{"compound": "solid Ta(C15H28N3)2(C3H9NSi)(NMe2) (C15H28N3 has SMILES CN(C)C(=NC1CCCCC1)[N-]C1CCCCC1, C3H9NSi has SMILES C[Si](C)(C)[N-2])", "system": "P21/c molecular crystal with 4 formula units in the primitive unit cell", "method": "rev-vdW-DF2", "mean Ta–N bond distance [Å]": 2.142, "smallest intermolecular C–H separation [Å]": 2.58, "closest approach of hydrogen atoms in different molecules [Å]": 2.02, "closest approach of carbon atoms in different molecules [Å]": 3.58}